Simulation summary

When Ni6Zn5Al [No. 10] is calculated with DFT-r2SCAN, the r2SCAN square-wire resistivity ρ (w = 8 nm, T = 300 K, any SOC correction included) is 15.2 μΩ cm, the electron Drude lifetime τD at T = 300 K from r2SCAN, with spin–orbit correction if any is 28.4 fs, the phonon-limited resistivity at 77 K from the Ziman formula (r2SCAN, including any spin-orbit correction) is 0.65 μΩ cm, the plasma frequency (r2SCAN, with any SOC correction) is 6.21 eV, the (1/ρ)(dρ/dT) of the phonon-limited resistivity at 300 K in r2SCAN with any SOC correction is 0.367 % per K and the r2SCAN electrical resistivity anisotropy ratio (max/min, including any SOC correction) is 2.01.
When chalcopyrite-type zinc germanium phosphide is calculated with a model fitted to full electron-phonon transport (PBEsol, on bands fitted to HSE06's, with spin-orbit coupling), the maximum p-type power factor (direction-averaged, from a model fitted to full matrix elements) is 22 μW/(cm K²).
We ran DFT-r2SCAN on the (211) surface of HoTl [Pm-3m] and found that its work function φ is 3.4 eV.
When Fe4RhGe [No. 123] is calculated with r²SCAN+DMFT at 600 K with a fixed double counting, the relative change in ρ at one-tenth of the assumed scattering rate is 7 %, the paramagnetic-state power factor at 600 K from dynamical mean-field theory is 0.2 μW/(cm K²) and the electronic thermal conductivity κe in the paramagnetic state at 600 K from DMFT is 13.1 W/m·K.
When WMo2O6 [No. 14] (temperature: 300) is calculated with Boltzmann equation in r²SCAN (remark: without scattering by electrons; metallic, and in good metals electrons carry most of the heat; the lattice part leaves out scattering by electrons, so may be too high), the average lattice thermal conductivity at 300 K (r2SCAN) is 26.42 W/m·K, the lattice thermal conductivity along the least conductive direction at 300 K (BTE, r2SCAN) is 20.73 W/m·K and the max/min LTC anisotropy at 300 K (DFT-r2SCAN + BTE) is 1.49.
We ran r²SCAN+rVV10 on CdGa2GeAs4 [No. 121] and found that its largest principal value of the r2SCAN BTE lattice thermal conductivity tensor at 300 K is 12.63 W/m·K.
When Ti2CN [No. 74] is calculated with DFT-r2SCAN, the mass per unit volume is 5.17 g cm⁻³, the E_compound − E_competing phases is 6 meV atom⁻¹, the atomization energy per atom is 6.94 eV per atom and the density of states at the Fermi level is 0.30 per eV per atom.
When ordered Ga0.5Al0.5Sb [No. 160] is calculated with G₀W₀@r²SCAN, before the exciton, the calculated fundamental gap from G0W0 without electron–hole interaction is 1.09 eV.